Calculated properties

Task: estimate the HSE06-D3(BJ)//r2SCAN+rVV10 result for the etch step (*O)3Si(OH) + HF(g) + H2O(g) → (*O)2SiF(OH) + *OH + H2O(g) (HF breaking the Si-O back bond, with H2O as the proton's relay) on a-SiO2 slab with a trimethylsilyloxy surface density of 2.1/nm² and a surface OH density of 2.1/nm² (at the Si that starts bonded to O at 1.60, O at 1.61, O at 1.62 and O at 1.65 Å, whose 1.61 Å bond breaks, 1.45 nm² cell) (remark: r2SCAN+rVV10 missed its lab check on barriers; a higher saddle may lie on the way; a lower path may exist; one patch of a glass that a learned potential made; one site of one small amorphous model).
Answer: activation barrier relative to the adsorbed reactants 1.61 eV and energy of the transition state with respect to the infinitely separated reactants 0.50 eV